Computed values

r2SCAN+U gives Cs5NiO4 (Pbca) a bulk modulus B0 of 18 GPa.
DFT-r2SCAN predicts that the (061) surface of Ta5W4B2 (Cmmm, no. 65) has a surface energy γ of 3.65 J m-2.
r2SCAN with independent particles and HSE06's gap predicts that Ga4Se3 (Pnnm, no. 58) has a polarization anisotropy of the absorption onset of 0.71 eV, an electronic contribution to the relative permittivity at the independent-particle level of 12.76, a theoretical maximum solar cell efficiency for a film 500 nm thick of 23.2 % and an absorption coefficient at 589 nm of 16.58 per μm.
r2SCAN+U, quasi-harmonic to first order predicts that Y4Cr2TaSbO14 (C2/m) has an orientation-averaged CLTE at 300 K calculated with r²SCAN+U of 9.9 ppm/K, a r²SCAN+U average coefficient of linear thermal expansion between 300 and 1000 K of 11.2 ppm/K, a r2SCAN+U Grüneisen parameter γ at 300 K of 2.15 and an αK_T at 300 K from r²SCAN+U of 5.64 MPa/K.